Simulation summary

Q: What does r²SCAN+rVV10 give for TiCl4 adsorbed on bare θ-TaN(0001), ending in Ta (coverage 1.12 per nm², reacted: split into TiCl2 (on Ta) and 2 × Cl (on Ta), 2 Ti-Cl bonds opened) (remark: this method missed its lab check; the surface is metastable, as it has a lower form; other products may be lower)?
A: The adsorption energy with surface reaction, referenced to the gas-phase molecule (exothermic negative) is -5.58 eV.

Task: estimate the rev-vdW-DF2 result for a cluster of 6 iridium atoms on an octahedrally coordinated (1T) PtSe2 monolayer (most stable structure located, not reacted with the substrate) (remark: the same calculation in r2SCAN+rVV10 missed its lab check; rests on an intact structure that is metastable against reacting with the surface; the program warned about an electronic state).
Answer: Eb = [n E_adatom/slab − E_cluster/slab − (n − 1) E_slab]/n 1.86 eV, adatom detachment energy (one atom, final state an isolated adatom) 2.23 eV, energy per metal atom referenced to the bulk phase of the metal 2.53 eV, cluster binding energy per atom with respect to atoms in vacuum (> 0 if bound) 5.17 eV and splitting energy into 3-atom + 3-atom adsorbed clusters 3.94 eV